DFT results

We ran DFT-PBEsol on Mo$_6$PtIr intermetallic in Pm$\bar{3}$ and found that its B$_0$ is 297 GPa. We ran DFT-PBEsol on Ta$_2$WRh intermetallic in Fm$\bar{3}$m and found that its B$_0$ is 260 GPa. When ordered AlSe$_{0.75}$S$_{0.25}$ in Cm is calculated with HSE06+D3(BJ), the B$_0$ is 37 GPa. When ordered Cs$_{1.5}$Li$_{1.5}$P in R$\bar{3}$m is calculated with DFT-PBEsol, the B$_0$ is 17 GPa. We ran DFT-PBEsol on the barium magnesium sulfide BaMg$_2$S$_3$ in P$\bar{3}$m1 and found that its B$_0$ is 63 GPa. When ordered In$_{0.25}$Ga$_{0.25}$Al$_{0.5}$Sb in I$\bar{4}$ is calculated with PET-OMat-S (machine-learned potential), the B$_0$ is 46 GPa. When ordered Cd$_{0.5}$Hg$_{0.25}$Zn$_{0.25}$Te in P3m1 is calculated with DFT-PBEsol, the B$_0$ is 43 GPa. When the yttrium copper hafnium sulfide YCuHfS$_4$ in Imma is calculated with PET-OMAD-S (machine-learned potential), the B$_0$ is 78 GPa. We ran PET-MAD-S 1.6 (machine-learned potential) on Br2 Cl4 Cs2 Si1 in I4/mmm and found that its B$_0$ is 11 GPa. When K2TeO3 in Cc is calculated with MACE-MPA-0 (machine-learned potential), the B$_0$ is 20 GPa. When NbWIr$_6$ intermetallic in P$\bar{6}$m2 is calculated with PET-OMat-S (machine-learned potential), the B$_0$ is 313 GPa. When Mg5PdAl in P4/mmm is calculated with PET-OMat-S (machine-learned potential), the B$_0$ is 52 GPa.